Simulation summary

AgSn2Se4 (I-4) by r2SCAN+rVV10 -> states at the Fermi level per eV per atom of its element (Ag 4d) 0.038, states at the Fermi level per eV per atom of its element (Sn 5s) 0.29, states at the Fermi level per eV per atom of its element (Sn 5p) 0.084, states at the Fermi level per eV per atom of its element (Se 4p) 0.37
CaRh4P3 (P4/mmm) by r2SCAN -> states at the Fermi level per eV per atom of its element (Ca 3d) 0.18, states at the Fermi level per eV per atom of its element (Rh 4d) 0.44, states at the Fermi level per eV per atom of its element (P 3p) 0.20
Zr6CuAg (I4/mmm) by r2SCAN -> states at the Fermi level per eV per atom of its element (Zr 4d) 0.63, states at the Fermi level per eV per atom of its element (Cu 3d) 0.063, states at the Fermi level per eV per atom of its element (Ag 4d) 0.040
MnRh6SiAs3 (P-6m2) by r2SCAN -> states at the Fermi level per eV per atom of its element (Mn 3d) 0.18, states at the Fermi level per eV per atom of its element (Rh 4d) 0.52, states at the Fermi level per eV per atom of its element (Si 3p) 0.12, states at the Fermi level per eV per atom of its element (As 4s) 0.041, states at the Fermi level per eV per atom of its element (As 4p) 0.23